Simulation summary

Within r2SCAN on HSE06 geometries, the Ir_Ga defect in GaN (charge -1, spin 3/2, about C3v symmetry) is found to have an integrated spin density summed over all Ga sites of 0.19 electrons, an integrated spin density summed over all Ir sites of 1.93 electrons and an integrated spin density summed over all N sites of 0.88 electrons.
Within DD-PBE0 on HSE06 geometries, Ga on Hf's site next to W on Hf's site in HfZrO4 (Pc) (polar orthorhombic phase, Hf and Zr in alternate (001) planes, charge -1, spin 1, about C1 symmetry) is found to have an integrated spin density summed over all Ga sites of 0.01 electrons, an integrated spin density summed over all Hf sites of 0.03 electrons, an integrated spin density summed over all O sites of 0.41 electrons, an integrated spin density summed over all W sites of 1.49 electrons and an integrated spin density summed over all Zr sites of 0.06 electrons.
Within PBEsol on HSE06 geometries, the (Ge_Ga + O_i) complex in monoclinic Ga2O3 (charge 0, spin 1/2, on the Ga site with 4 O at a mean 1.84 Å, about C1 symmetry) (remark: this charge is never the stable one) is found to have an integrated spin density summed over all Ga sites of 0.00 electrons, an integrated spin density summed over all Ge sites of 0.00 electrons and an integrated spin density summed over all O sites of 1.00 electrons.
Ga on Zr's site next to La on Zr's site in monoclinic ZrO2 (P21/c) (charge -1, spin 1/2, about C1 symmetry) was studied in hybrid DFT (HSE06) (remark: this charge is never the stable one), where its integrated spin density summed over all Ga sites equals -0.01 electrons, its integrated spin density summed over all La sites equals 0.01 electrons, its integrated spin density summed over all O sites equals 1.02 electrons and its integrated spin density summed over all Zr sites equals -0.03 electrons.
Within PBEsol on HSE06 geometries, the W_Ga defect in InGaZnO4 (P2/m) (Ga and Zn ordered in rows, charge +1, spin 1, about Cs symmetry) is found to have an integrated spin density summed over all Ga sites of 0.09 electrons, an integrated spin density summed over all In sites of 0.08 electrons, an integrated spin density summed over all O sites of 0.66 electrons, an integrated spin density summed over all W sites of 1.10 electrons and an integrated spin density summed over all Zn sites of 0.07 electrons.
Within r2SCAN on HSE06 geometries, the (Ga_In + Zn_In) complex in c-In2O3 (charge 0, spin 1/2, on the In site with 6 O at a mean 2.18 Å and the In site with 6 O at a mean 2.19 Å, about C1 symmetry) (remark: a lower, rearranged state exists) is found to have an integrated spin density summed over all Ga sites of -0.01 electrons, an integrated spin density summed over all In sites of -0.02 electrons, an integrated spin density summed over all O sites of 1.02 electrons and an integrated spin density summed over all Zn sites of 0.01 electrons.
Ga on Mg's site next to Ti on Mg's site in MgO (Fm-3m) (charge 0, spin 1/2, about C2v symmetry) was studied in hybrid DFT (HSE06) (remark: this charge is never the stable one), where its integrated spin density summed over all Ga sites equals -0.06 electrons, its integrated spin density summed over all Mg sites equals 0.02 electrons, its integrated spin density summed over all O sites equals 0.04 electrons and its integrated spin density summed over all Ti sites equals 0.99 electrons.